Calculated properties

## (0001) surface of β-Si<sub>3</sub>N<sub>4</sub> with NH<sub>2</sub> and NH coverages of 6.0 and 6.0 nm⁻², surface N atom (bonded to 2 H and Si, and to Mg of the adsorbate; level with the adsorbate-free surface's top heavy atom; one of 2 alike) beside the adsorbed product of the step N-H* + MgCp2 → N-Mg(C5H5)* + CpH, θ = 0.67 nm⁻²
PBEsol ΔSCF on r2SCAN+rVV10 geometries results
remark: its lab check passed, but had no case like this; the product may have lower forms
core-level N 1s binding energy (from the vacuum level of the adsorbate-free surface, calibrated to one measured line): 402.43 eV
core-level N 1s binding-energy shift (relative to the substrate's own line): 1.88 eV

## bare Ir(111) surface, N atom (bonded to 3 H, and to Ir of the surface) of intact adsorbed NH3, θ = 0.98 nm⁻²
r2SCAN ΔSCF on r2SCAN+rVV10 geometries results
core-level N 1s binding energy (from the Fermi level, calibrated to one measured line): 400.11 eV

## clean (100) surface of silicon with p(2×2) ordering of buckled dimers, N atom (bonded to 2 C and Zr, and to Si of the surface; one of 2 alike) of intact adsorbed Zr(NMe2)4, θ = 0.85 nm⁻²
HSE06 ΔSCF on r2SCAN+rVV10 geometries results
remark: its lab check passed, but had no case like this
core-level N 1s binding energy (from the vacuum level of the adsorbate-free surface, calibrated to one measured line): 404.29 eV

## (101)-oriented α-cristobalite SiO<sub>2</sub> with a single-silanol surface concentration of 4.9 × 10¹⁴ cm⁻², N atom (in C7H12HfNO; bonded to 2 C and Hf) of the adsorbed product of the step O-Hf(C5H5)(NMe2)2* + H2O → O-Hf(C5H5)(NMe2)(OH)* + HNMe2 (earlier: HfCp(NMe2)3 binds at O-H and loses NMe2 as HNMe2), θ = 0.61 nm⁻²
r2SCAN ΔSCF on r2SCAN+rVV10 geometries results
remark: its lab check passed, but had no case like this; the product may have lower forms
core-level N 1s binding energy (from the vacuum level of the adsorbate-free surface, calibrated to one measured line): 403.48 eV

## clean NiAl(110), N atom (bonded to 2 C and Al) of intact adsorbed Al(NMe2)3, θ = 1.08 nm⁻²
r2SCAN ΔSCF on r2SCAN+rVV10 geometries results
remark: its lab check passed, but had no case like this; the hole is probably overscreened in this small cell
core-level N 1s binding energy (from the Fermi level, calibrated to one measured line): 397.56 eV

## clean TiN(100), N atom (bonded to 2 C) of intact adsorbed 1,2,4-triazole, θ = 0.86 nm⁻²
PBEsol ΔSCF on r2SCAN+rVV10 geometries results
remark: its lab check passed, but had no case like this; a charge-transfer final state, so the main line may lie higher
core-level N 1s binding energy (from the Fermi level, calibrated to one measured line): 399.75 eV
core-level N 1s binding-energy shift (relative to the substrate's own line): 2.32 eV

## aminated m-HfO<sub>2</sub>(001) with 3.8 bridging NH<sub>2</sub>/nm² and 3.8 bridging OH/nm², surface N atom (bonded to 2 H and Hf, and to Si of the adsorbate; donating an H bond to O; 0.6 Å above the adsorbate-free surface's top heavy atom) beside reacted SiMe3Cl (split into C3H9Si (on N) and Cl (on Hf)), θ = 0.95 nm⁻²
r2SCAN ΔSCF on r2SCAN+rVV10 geometries results
remark: its lab check passed, but had no case like this; the surface is metastable, as it has a lower form; other products may be lower
core-level N 1s binding energy (from the vacuum level of the adsorbate-free surface, calibrated to one measured line): 403.37 eV

## amorphous HfO2 between TiN(001) electrodes with 5.2 more O per nm², added N atom (bonded to 1 N at 1.38 Å, 2 Ti at 1.99 to 2.04 Å and 1 Hf at 2.28 Å; 1.2 Å outside the electrode's outer plane) at interstitial N (1.2 Å outside the electrode's outer plane) in a stack
LAK ΔSCF on r2SCAN geometries results
remark: atoms' shifts narrowly missed their lab check; one small model of the interface; the stack has a lower, rebuilt form; includes a wider rearrangement of the stack
core-level N 1s binding energy (from the Fermi level, calibrated to one measured line): 397.32 eV
core-level N 1s binding-energy shift (relative to the mean line inside the electrode without the defect): 0.08 eV

## amorphous HfO<sub>2</sub> sandwiched between TaN(001) electrodes with 4.8 additional O atoms/nm², N atom (bonded to 5 Ta at 2.18 to 2.25 Å and 1 Hf at 2.49 Å; in the electrode's outer plane) in a stack
r2SCAN ΔSCF results
remark: atoms' shifts narrowly missed their lab check; one small model of the interface; the stack has a lower, rebuilt form
core-level N 1s binding energy (from the Fermi level, calibrated to one measured line): 397.65 eV
core-level N 1s binding-energy shift (relative to the mean line inside the electrode): -0.38 eV

## bare NiSi(010), in the setting Pnma, whose b is the shortest axis, N atom (bonded to 2 Si and 2 Ni of the surface) of adsorbed atomic N, coverage 0.89 per nm²
r2SCAN ΔSCF on r2SCAN+rVV10 geometries results
remark: its lab check passed, but had no case like this; the thin slab distorts; the surface is metastable, as it has a lower form
core-level N 1s binding energy (from the Fermi level, calibrated to one measured line): 396.60 eV

## gaseous tris(N,N'-diisopropylformamidinato)indium (In(iPr-fmd)3), N atom (bonded to 2 C and In; one of 6 alike), gas phase, single molecule
RPBE ΔSCF on r2SCAN+rVV10 geometries results
remark: its lab check passed, but lacked some of these elements
core-level N 1s binding energy (from the vacuum level, calibrated to one measured line): 402.61 eV
core-level N 1s binding-energy shift (relative to N bonded to 3 H in gaseous NH3): -2.91 eV

## stack of ZrO<sub>2</sub> (monoclinic, (010) orientation) between TiN(001) electrodes with its oxygen content raised by 5.5 atoms/nm², N atom (bonded to 6 Ti at 2.10 to 2.20 Å; 2.9 Å from the defect's centre; 4.3 Å into the electrode from the electrode's outer plane) at O on N's site (4.3 Å into the electrode from the electrode's outer plane) in a stack
r2SCAN ΔSCF results
remark: atoms' shifts narrowly missed their lab check; one small model of the interface
core-level N 1s binding energy (from the Fermi level, calibrated to one measured line): 397.13 eV
core-level N 1s binding-energy shift (relative to the mean line inside the electrode without the defect): -0.05 eV

## clean monoclinic ZrO<sub>2</sub>(-111) surface, N atom (in C2H6N; bonded to 2 C, and to 2 Zr of the surface) of the adsorbed product of the step SiMe3(NMe2) → SiMe3* + NMe2*, θ = 0.75 nm⁻²
r2SCAN ΔSCF on r2SCAN+rVV10 geometries results
remark: its lab check passed, but had no case like this; the product may have lower forms
core-level N 1s binding energy (from the vacuum level of the adsorbate-free surface, calibrated to one measured line): 402.70 eV

## bare tetragonal W2N(001), of the β-Mo2N type, surface N atom (bonded to 6 W; 2.3 Å below the surface's top heavy atom; one of 8 alike)
r2SCAN ΔSCF on r2SCAN+rVV10 geometries results
remark: its lab check passed, but had no case like this; the surface is metastable, as it has a lower form
core-level N 1s binding energy (from the Fermi level, calibrated to one measured line): 398.68 eV
core-level N 1s binding-energy shift (relative to the substrate's own line): 0.25 eV
initial-state part of the N 1s shift (relative to the substrate's own line): 0.24 eV
final-state (screening) part of the N 1s shift (relative to the substrate's own line): 0.01 eV

## clean AlN(10-10), surface N atom (bonded to 3 Al, and to Si of the adsorbate; 0.2 Å above the adsorbate-free surface's top heavy atom) beside the adsorbed product of the step SiMe3(NMe2) → SiMe3* + NMe2*, θ = 1.08 nm⁻²
PBEsol ΔSCF on r2SCAN+rVV10 geometries results
remark: its lab check passed, but had no case like this; the product may have lower forms
core-level N 1s binding energy (from the vacuum level of the adsorbate-free surface, calibrated to one measured line): 402.07 eV
core-level N 1s binding-energy shift (relative to the substrate's own line): 0.72 eV

## bare Mo(110) surface, N atom (bonded to 2 C and Ta, and to Mo of the surface; one of 3 alike) of intact adsorbed Ta(NMe2)5, θ = 0.89 nm⁻²
PBEsol ΔSCF on r2SCAN+rVV10 geometries results
remark: its lab check passed, but had no case like this; partly dissociated, with a bond stretched by over 18%; at best metastable, as a reacted form is lower
core-level N 1s binding energy (from the Fermi level, calibrated to one measured line): 398.70 eV

## O(2×2)/Ru(0001) surface with hcp-site O at 1/4 ML coverage, N atom (in C6H18HfN3; bonded to 2 C and Hf, and to Ru of the surface) of the adsorbed product of the step Hf(NMe2)4 → Hf(NMe2)3* + NMe2*, θ = 0.99 nm⁻²
PBEsol ΔSCF on r2SCAN+rVV10 geometries results
remark: its lab check passed, but had no case like this; the product may have lower forms
core-level N 1s binding energy (from the Fermi level, calibrated to one measured line): 398.40 eV

## CoSi<sub>2</sub>(111) (bare, Si-Co-Si termination), N atom (bonded to 2 C and Hf) of intact adsorbed Hf(NEtMe)4, θ = 0.91 nm⁻²
PBEsol ΔSCF on r2SCAN+rVV10 geometries results
remark: its lab check passed, but had no case like this; the hole is probably overscreened in this small cell
core-level N 1s binding energy (from the Fermi level, calibrated to one measured line): 398.28 eV

## clean (100) surface of germanium with p(2×2) ordering of buckled dimers, N atom (bonded to 2 H and C, and to Ge of the surface) of intact adsorbed aniline, θ = 0.78 nm⁻²
HSE06 ΔSCF on r2SCAN+rVV10 geometries results
core-level N 1s binding energy (from the vacuum level of the adsorbate-free surface, calibrated to one measured line): 405.89 eV

## amorphous Si2N2O with 1.7 NH2, 3.4 OH and 3.4 NH per nm², surface N atom (bonded to H and 2 Si; 1.5 Å below the surface's top heavy atom)
PBEsol ΔSCF on r2SCAN+rVV10 geometries results
remark: its lab check passed, but had no case like this; one small patch, and a learned potential made the glass; the surface is metastable, as it has a lower form
core-level N 1s binding energy (from the vacuum level, calibrated to one measured line): 403.24 eV
core-level N 1s binding-energy shift (relative to the substrate's own line): 0.95 eV

## GaN(10-10), with one NH2 on each top Ga and one H on each top N, surface N atom (bonded to H and Ga, and to Si of the adsorbate; accepting an H bond from N, donating an H bond to N; 0.1 Å above the adsorbate-free surface's top heavy atom) beside the adsorbed product of the step N-H* + SiMe3(NMe2) → N-SiMe3* + HNMe2, coverage 1.01 per nm²
PBEsol ΔSCF on r2SCAN+rVV10 geometries results
remark: its lab check passed, but had no case like this; the product may have lower forms
core-level N 1s binding energy (from the vacuum level of the adsorbate-free surface, calibrated to one measured line): 401.38 eV
core-level N 1s binding-energy shift (relative to the substrate's own line): 0.15 eV

## SiO<sub>2</sub>/4H-SiC(11-20) system with nitrogen incorporation, N atom (bonded to 1 H at 1.01 Å and 2 Si at 1.73 to 1.75 Å; bonded to the added H; 0.7 Å into the 4H-SiC from the interface) at a Si vacancy with added 4 H (charge 0; 1.9 Å into the 4H-SiC from the interface) in a stack
r2SCAN ΔSCF on HSE06 geometries results
remark: atoms' shifts narrowly missed their lab check; one small model of the interface
core-level N 1s binding energy (from the valence band maximum of 4H-SiC, calibrated to one measured line): 396.96 eV

## hydroxylated α-Al<sub>2</sub>O<sub>3</sub>(0001) (15.3 bridging OH/nm²), N atom (bonded to 2 C and Zr; accepting an H bond from O; one of 3 alike) of intact adsorbed Zr(NMe2)4, θ = 0.73 nm⁻²
HSE06 ΔSCF on r2SCAN+rVV10 geometries results
remark: its lab check passed, but had no case like this
core-level N 1s binding energy (from the vacuum level of the adsorbate-free surface, calibrated to one measured line): 401.96 eV

## bare Cu(111) surface, N atom (bonded to C and N, and to Cu of the surface) of intact adsorbed 1,2,4-triazole, θ = 1.14 nm⁻²
PBEsol ΔSCF on r2SCAN+rVV10 geometries results
remark: its lab check passed, but had no case like this
core-level N 1s binding energy (from the Fermi level, calibrated to one measured line): 400.33 eV

## hydroxylated bixbyite In2O3(111), with 3.4 bridging OH per nm², N atom (in C9H24HfN3; bonded to 2 C and Hf, and to In of the surface) of the adsorbed product of the step O-H* + Hf(NEtMe)4 → O-Hf(NEtMe)3* + HNEtMe, coverage 0.56 per nm²
r2SCAN ΔSCF on r2SCAN+rVV10 geometries results
remark: its lab check passed, but had no case like this; the product may have lower forms
core-level N 1s binding energy (from the vacuum level of the adsorbate-free surface, calibrated to one measured line): 401.95 eV